* WAs (space group Cmcm, #63): mBEEF DOS within ~0.4 eV of E_F 0.546 states/eV per atom
* MnNi8Cu2 (space group C2/m): DFT (PBEsol) DOS within ~0.4 eV of E_F 1.327 states/eV per atom, spin polarisation in the vicinity of the Fermi level -25.16 %, maximum site-projected spin moment 2.961 Bohr magnetons
* IrNi₃Pt₆Al₂ (space group P3m1, #156): r2SCAN meta-GGA DOS within ~0.4 eV of E_F 1.091 states/eV per atom
* NbMoSe₄ (space group Pmmn, #59): HSE06+D3(BJ) DOS within ~0.4 eV of E_F 0.372 states/eV per atom